First-principles data

Calculations on an O atom (bonded to 2 In and 1 Ga; 2.55 Å from the defect) at an O vacancy holding one H (charge +1; as H on metal; the missing O was bonded to 2 In and 1 Ga; nearest metals Ga at 1.7 Å, In at 2.1 Å, Zn at 3.3 Å, In at 3.4 Å and In at 3.6 Å) in amorphous InGaZnO4 of low density (4.75 g/cm³) with LAK on r2SCAN geometries (remark: such values missed their lab check; a learned potential made the glass; includes a lasting rearrangement of the glass) yield a ¹⁷O C_Q of 5.72 MHz.